Computed values

Al$_3$Ni$_3$PtCo (#99), neutral Vac$_{\mathrm{Co}}$, 32 atoms per supercell, pure elements as reference
functional: r²SCAN+rVV10
defect formation energy: 1.2 eV

Nb$_4$B$_2$SnGe (#187), neutral Sn$_{\mathrm{Ge}}$, 32 atoms per supercell, pure elements as reference
functional: r2SCAN
defect formation energy: 0.9 eV

AlFeMn$_2$ (#216), neutral Vac$_{\mathrm{Al}}$, 32 atoms per supercell, pure elements as reference
functional: PBEsol
remark: doubtful
defect formation energy: 3.0 eV

ordered Ta$_{0.625}$Nb$_{0.375}$C (#123), neutral Vac$_{\mathrm{Ta}}$ (site 2 of 2), 32 atoms per supercell, pure elements as reference
functional: PET-OMat-S (machine-learned potential)
defect formation energy: 3.9 eV

Au$_3$NiLa$_2$Ge$_4$ (#115), neutral Vac$_{\mathrm{Ge}}$ (site 2 of 3), 30 atoms per supercell, pure elements as reference
functional: GAM
remark: doubtful: it includes the strain energy of another functional's geometry
defect formation energy: 0.0 eV

MoWSe$_3$Te (#25), neutral W$_{\mathrm{Mo}}$ (site 1 of 2), 24 atoms per supercell, pure elements as reference
functional: rVV10
defect formation energy: 0.4 eV

VMgSiO$_5$ (#9), neutral Si$_{\mathrm{V}}$, 32 atoms per supercell, pure elements as reference
functional: vdW-DF-cx
remark: doubtful: it includes the strain energy of another functional's geometry
defect formation energy: -0.4 eV

Al$_5$InSb$_6$ (#156), neutral Vac$_{\mathrm{Sb}}$ (site 4 of 6), 48 atoms per supercell, pure elements as reference
functional: PBEsol
defect formation energy: 3.1 eV

NiPtSb$_4$ (#10), neutral Pt$_{\mathrm{Sb}}$ (next to 2 Ni, 1 Pt and 1 Sb), 24 atoms per supercell, pure elements as reference
functional: MS-B86bl
remark: doubtful: it includes the strain energy of another functional's geometry
defect formation energy: 1.4 eV

WMo3 (Pm-3n), neutral W-on-Mo antisite, 32-atom cell, W-rich
functional: PET-MAD-S 1.6 (machine-learned potential)
defect formation energy: 0.2 eV

Ba2GaAl4Si3 (P-4m2), neutral Ba-on-Ga antisite, 40-atom cell, from the pure elements
functional: AM05
remark: doubtful: it includes the strain energy of another functional's geometry
defect formation energy: 3.0 eV

Al$_5$GaP$_3$As$_3$ (#6), neutral Vac$_{\mathrm{As}}$ (site 1 of 3), 24 atoms per supercell, pure elements as reference
functional: PBEsol
remark: doubtful
defect formation energy: 3.7 eV

GaAgAu$_2$Ba (#119), neutral Vac$_{\mathrm{Au}}$, 25 atoms per supercell, pure elements as reference
functional: r²SCAN+SOC
remark: doubtful: it includes the strain energy of another functional's geometry
defect formation energy: 0.7 eV

CoNi4Si10 (C2/m), neutral Ni vacancy (site 2 of 2), 45-atom cell, from the pure elements
functional: r2SCAN
defect formation energy: 2.8 eV

Cd2Zn2SeTe3 (Pm), neutral Cd vacancy (next to 2 Se and 2 Te), 32-atom cell, from the pure elements
functional: SevenNet-0 (machine-learned potential)
defect formation energy: 1.7 eV

Al4NP2As (Cm), neutral P vacancy (site 2 of 2), 32-atom cell, from the pure elements
functional: PET-OMat-S (machine-learned potential)
defect formation energy: 3.1 eV

Rh$_6$BaGe$_4$ (#187), neutral B$_{\mathrm{i}}$, 33 atoms per supercell, pure elements as reference
functional: PBEsol
defect formation energy: 0.7 eV

Nb3In (P4/mmm), neutral Nb vacancy (14-fold site), 32-atom cell, Nb-rich
functional: r2SCAN
defect formation energy: 3.0 eV

Zn$_2$CuNiPt$_2$Ti$_2$ (#115), neutral Vac$_{\mathrm{Zn}}$, 32 atoms per supercell, pure elements as reference
functional: AM05
remark: doubtful: it includes the strain energy of another functional's geometry
defect formation energy: 2.1 eV

Sr$_3$Si$_5$ (#157), neutral He$_{\mathrm{i}}$, 24 atoms per supercell, pure elements as reference
functional: r2SCAN
defect formation energy: 0.4 eV

Ti$_2$PbO$_5$ (#59), neutral Vac$_{\mathrm{O}}$ (2-fold site), 32 atoms per supercell, pure elements as reference
functional: PBEsol
defect formation energy: 5.4 eV

Pd$_{14}$MnW (#123), neutral Vac$_{\mathrm{Pd}}$ (site 3 of 5), 32 atoms per supercell, pure elements as reference
functional: r²SCAN+rVV10
defect formation energy: 1.9 eV

Cu$_4$CsS$_3$ (#123), neutral Vac$_{\mathrm{Cs}}$, 32 atoms per supercell, pure elements as reference
functional: PBEsol
defect formation energy: 2.3 eV

PtSnTaS$_6$, neutral Vac$_{\mathrm{S}}$ (next to 1 Ta) in a sheet, 27 atoms per supercell, pure elements as reference
functional: HSE06
remark: doubtful: it includes the strain energy of another functional's geometry
defect formation energy: 1.5 eV